Computed values

## Ba2La2CoTe2O12 (R-3)
DFT-HSE06 results
bulk modulus B0: 104 GPa

## Hf5TaC2 (P3m1)
PET-MAD-S 1.6 (machine-learned potential) results
bulk modulus B0: 128 GPa

## Sc6O3N2 (C2/m)
DFT-r2SCAN results
bulk modulus B0: 167 GPa

## HfFe5B2 (Immm)
MACE-MPA-0 (machine-learned potential) results
bulk modulus B0: 191 GPa